We ran LAK ΔSCF on r2SCAN geometries on the nearest metal to an H on metal at interstitial H (charge -1) in amorphous InGaZnO4 (cooled at 270 K/ps) (remark: not checked against measurements; a learned potential made the glass; without the cell's charged background, about 0.2 eV higher per unit of positive charge; some sites include a lasting rearrangement of the glass; most sites probably have a lower form) and found that its In 3d CLS (min. of 6 In sites, site BE minus average In BE in the defect-free film) is -0.66 eV and its In 3d core-level binding energy shift relative to the In average in the defect-free film (maximum over 6 sites where the atom is In) is 0.21 eV.